Formula  Case  Method  Remark  Result
the reaction HCOOH* → COOH* + H* on Ru(0001) precovered with 11.8 F per nm²  1.02 nm² cell  rev-vdW-DF2  this method missed its lab check on clean surfaces' barriers; any barrier to entering the layer is left out  apparent activation barrier, referenced to the gas-phase reactant 0.20 eV
the reaction CH3CH(CH3)OH* → CH3C(CH3)OH* + H* on Rh(111) precovered with 1.3 hfac per nm²  1.57 nm² cell, hfac: hexafluoroacetylacetonate  optB88-vdW//rev-vdW-DF2  the same calculation in rev-vdW-DF2 missed its lab check on clean surfaces' barriers; any barrier to entering the layer is left out  apparent activation barrier, referenced to the gas-phase reactant -0.38 eV
elementary step CH3OH* → CH2OH* + H* on Br-covered Mo(321) with 6.3 preadsorbed Br atoms per nm²  simulation cell of 1.11 nm² in the surface plane  r2SCAN+rVV10//rev-vdW-DF2  the same calculation in rev-vdW-DF2 missed its lab check on clean surfaces' barriers; the layer rearranges into a higher form than its reference, and a lower one may exist; any barrier to entering the layer is left out  apparent activation barrier, referenced to the gas-phase reactant 0.20 eV
reaction Sc(Me-amd)Cp2* → Sc(CH3NC(CH3)NCH2)Cp2* + H* on Al/Sc-terminated Al3Sc(111) precovered with 10.3 Sc per nm²  2.03 nm² cell, Me-amd: N,N'-dimethylacetamidinate  r2SCAN+rVV10//rev-vdW-DF2  the same calculation in rev-vdW-DF2 missed its lab check on clean surfaces' barriers; further bonds break past the saddle  apparent activation barrier, referenced to the gas-phase reactant -4.15 eV
splitting of surface-bound MoOCl4 into adsorbed MoOCl3 and one chlorine adatom on the silicon-terminated (110) face of Mo3Si precovered with 17.7 molybdenum atoms per square nanometer  simulation cell of 1.35 nm² in the surface plane  optB88-vdW//rev-vdW-DF2  the same calculation in rev-vdW-DF2 missed its lab check on clean surfaces' barriers  apparent activation barrier, referenced to the gas-phase reactant -7.55 eV; TS energy shift, covered minus clean surface, gas-referenced -4.11 eV
reaction Ti(CH3)Cl3* → TiCl3* + CH3* on Al-terminated γ-TiAl(110) precovered with 6.6 C2H5 per nm²  simulation cell of 1.37 nm² in the surface plane  RPBE//rev-vdW-DF2  the barrier may be far too high, as the path may not begin at the reactant's lowest pose; the surface itself rearranges; the layer rearranges into a higher form than its reference, and a lower one may exist; may include a further rebuilding of the surface  apparent activation barrier, referenced to the gas-phase reactant 5.26 eV
dissociation of adsorbed Al(CH3)2Cl into adsorbed Al(CH3)2 and adsorbed Cl on the Al-terminated (100) surface of RuAl precovered with 2.5 ethylcyclopentadienyl (EtCp) per nm²  simulation cell of 1.61 nm² in the surface plane  RPBE//rev-vdW-DF2  the saddle has no imaginary mode on a rigid slab; the layer rearranges into a higher form than its reference, and a lower one may exist; the search may have missed a lower arrangement of the layer; any barrier to entering the layer is left out; the top lies below the separated reactants or products  apparent activation barrier, referenced to the gas-phase reactant 0.92 eV
the reaction SiH3N(CH3)2* → N(CH3)2* + SiH3* on Ni-terminated δ-Ni2Si(100) (axes b < a < c) precovered with 5.7 CO per nm²  1.05 nm² cell  r2SCAN+rVV10//rev-vdW-DF2  the same calculation in rev-vdW-DF2 missed its lab check on clean surfaces' barriers; the layer rearranges into a higher form than its reference, and a lower one may exist; only an estimate, as no saddle converged  apparent activation barrier, referenced to the gas-phase reactant -1.06 eV; TS energy shift, covered minus clean surface, gas-referenced 0.56 eV
reaction Ni(CH2CHCH2)(Cp)* → Ni(CH2CHCH)(Cp)* + H* on Si-terminated NiSi2(111) precovered with 2.6 N(CH3)2 per nm²  simulation cell of 1.15 nm² in the surface plane  RPBE//rev-vdW-DF2  -  apparent activation barrier, referenced to the gas-phase reactant 2.19 eV
reaction Ti(CH3)2Cp2* → Ti(CH2)(CH3)Cp2* + H* on Si-terminated C54-TiSi2(111) precovered with 17.6 Ti per nm²  simulation cell of 1.82 nm² in the surface plane  optB88-vdW//rev-vdW-DF2  the same calculation in rev-vdW-DF2 missed its lab check on clean surfaces' barriers; the program warned about an electronic state  apparent activation barrier, referenced to the gas-phase reactant -2.51 eV
reaction Ni(tmeda)Cl2* → NiCl2* + tmeda* on Ni/Si-terminated NiSi(111) precovered with 5.2 Cl per nm²  1.54 nm² cell, tmeda: tetramethylethylenediamine  RPBE//rev-vdW-DF2  the layer rearranges into a higher form than its reference, and a lower one may exist; the search may have missed a lower arrangement of the layer; the path may rise further; any barrier to entering the layer is left out; only an estimate, as no saddle converged; may be bound too weakly, as this method favours another spin  apparent activation barrier, referenced to the gas-phase reactant 1.55 eV
reaction Ir(EtCp)(cod)* → Ir(EtCp)* + cod* on Ir(211) precovered with 1.1 (EtCp) per nm²  1.82 nm² cell, cod: 1,5-cyclooctadiene  optB88-vdW//rev-vdW-DF2  the same calculation in rev-vdW-DF2 missed its lab check on clean surfaces' barriers; the layer rearranges into a higher form than its reference, and a lower one may exist; close to its periodic image, so may depend on the cell's size; the search may have missed a lower arrangement of the layer; only an estimate, as no saddle converged  apparent activation barrier, referenced to the gas-phase reactant -2.74 eV
reaction Al(CH3CH(CH2)CH3)2(EtCp)* → Al(CH3CH(CH2)CH3)2* + (EtCp)* on Al-terminated Ni2Al3(10-11)  -  optB88-vdW//rev-vdW-DF2  the same calculation in rev-vdW-DF2 missed its lab check  apparent activation barrier, referenced to the gas-phase reactant -2.14 eV
Co(CO)3(NO)* → Co(CO)3* + NO* on N-precovered, Si-terminated CoSi2(111) (5.4 N/nm²)  simulation cell of 1.12 nm² in the surface plane  optB88-vdW//rev-vdW-DF2  the same calculation in rev-vdW-DF2 missed its lab check on clean surfaces' barriers; the layer has a lower arrangement that the search missed; the barrier may be too high, as the path starts above the reactants' lowest state; the saddle has no imaginary mode on a rigid slab; the surface itself rearranges; the layer rearranges into a higher form than its reference, and a lower one may exist; may include a further rebuilding of the surface; the layer is metastable  apparent activation barrier, referenced to the gas-phase reactant -1.11 eV
SiH3N(CH3)2* → SiH2N(CH3)2* + H* on W-precovered, Si-terminated tetragonal WSi2(112) (18.5 W/nm²)  simulation cell of 1.24 nm² in the surface plane  r2SCAN+rVV10//rev-vdW-DF2  the same calculation in rev-vdW-DF2 missed its lab check on clean surfaces' barriers; the saddle has no imaginary mode on a rigid slab; the layer is metastable  apparent activation barrier, referenced to the gas-phase reactant -4.28 eV
splitting of surface-bound AlI3 into adsorbed AlI2 and one iodine adatom on the aluminum-terminated (110) face of Al3Ti precovered with 15.0 fluorine atoms per square nanometer  simulation cell of 1.4 nm² in the surface plane  RPBE//rev-vdW-DF2  the layer has a lower arrangement that the search missed; the surface itself rearranges; the layer rearranges into a higher form than its reference, and a lower one may exist; may include a further rebuilding of the surface; any barrier to entering the layer is left out; only an estimate, as no saddle converged  apparent activation barrier, referenced to the gas-phase reactant 1.34 eV
the reaction Mo((CH3)3CN)2(N(CH3)2)2* → Mo((CH3)3CN)2(CH3NCH2)(N(CH3)2)* + H* on Si-terminated tetragonal MoSi2(112) precovered with 1.8 (CH3)3CN per nm²  1.65 nm² cell  rev-vdW-DF2  this method missed its lab check on clean surfaces' barriers; the barrier may be far too high, as the path may not begin at the reactant's lowest pose; the surface itself rearranges; only an estimate, as no saddle converged  apparent activation barrier, referenced to the gas-phase reactant -0.72 eV; TS energy shift, covered minus clean surface, gas-referenced 1.00 eV
the reaction Ru(CO)4* → Ru(CO)3* + CO* on Ru/Si-terminated CsCl-type RuSi(110) precovered with 5.1 Cl per nm²  0.97 nm² cell  optB88-vdW//rev-vdW-DF2  the same calculation in rev-vdW-DF2 missed its lab check on clean surfaces' barriers; the barrier may be too high, as the path starts above the reactants' lowest state; the saddle has no imaginary mode on a rigid slab; the layer rearranges into a higher form than its reference, and a lower one may exist  apparent activation barrier, referenced to the gas-phase reactant -2.45 eV
the reaction IrCl(CO)3* → Ir(CO)3* + Cl* on Si-terminated IrSi(011) (axes b < a < c) precovered with 3.8 N(CH3)2 per nm²  1.57 nm² cell  optB88-vdW//rev-vdW-DF2  the same calculation in rev-vdW-DF2 missed its lab check on clean surfaces' barriers; any barrier to entering the layer is left out  apparent activation barrier, referenced to the gas-phase reactant -2.18 eV
reaction Co(tmeda)Cl2* → CoCl2* + tmeda* on Co/Si-terminated CoSi(100) precovered with 14.1 Si per nm²  1.56 nm² cell, tmeda: tetramethylethylenediamine  r2SCAN+rVV10//rev-vdW-DF2  the same calculation in rev-vdW-DF2 missed its lab check on clean surfaces' barriers; the surface itself rearranges; a lower path, on which other bonds change too, may exist; only an estimate, as no saddle converged; the slab's lower magnetic state isn't used; further bonds break past the saddle  apparent activation barrier, referenced to the gas-phase reactant -0.36 eV
reaction AlH3(N(CH3)3)* → AlH2(N(CH3)3)* + H* on Al-terminated Al3Ta(110) precovered with 5.7 I per nm²  simulation cell of 1.4 nm² in the surface plane  RPBE//rev-vdW-DF2  the layer rearranges into a higher form than its reference, and a lower one may exist; any barrier to entering the layer is left out  apparent activation barrier, referenced to the gas-phase reactant 0.10 eV
reaction Cu(P(CH3)3)(Cp)* → Cu(Cp)* + P(CH3)3* on Al-terminated θ-CuAl2(001) precovered with 2.7 CH3CH(CH2)CH3 per nm²  simulation cell of 1.83 nm² in the surface plane  optB88-vdW//rev-vdW-DF2  the same calculation in rev-vdW-DF2 missed its lab check on clean surfaces' barriers; the surface itself rearranges; the layer rearranges into a higher form than its reference, and a lower one may exist; the search may have missed a lower arrangement of the layer  apparent activation barrier, referenced to the gas-phase reactant -1.72 eV; TS energy shift, covered minus clean surface, gas-referenced -0.14 eV
reaction SiH2I2* → SiHI2* + H* on Si-terminated NbSi2(10-12) precovered with 7.8 CH3O per nm²  simulation cell of 1.53 nm² in the surface plane  r2SCAN+rVV10//rev-vdW-DF2  the same calculation in rev-vdW-DF2 missed its lab check on clean surfaces' barriers; the barrier may be too high, as the path starts above the reactants' lowest state; the surface itself rearranges; the layer rearranges into a higher form than its reference, and a lower one may exist; the barrier may be too low, as DFT didn't follow the whole path  apparent activation barrier, referenced to the gas-phase reactant 1.23 eV
the reaction Al(C2H5)3* → Al(C2H5)2* + C2H5* on Al/Ir-terminated IrAl(110) precovered with 2.9 PF3 per nm²  1.02 nm² cell  r2SCAN+rVV10//rev-vdW-DF2  the same calculation in rev-vdW-DF2 missed its lab check on clean surfaces' barriers; the barrier may be far too high, as the path may not begin at the reactant's lowest pose; the saddle has no imaginary mode on a rigid slab  apparent activation barrier, referenced to the gas-phase reactant -1.24 eV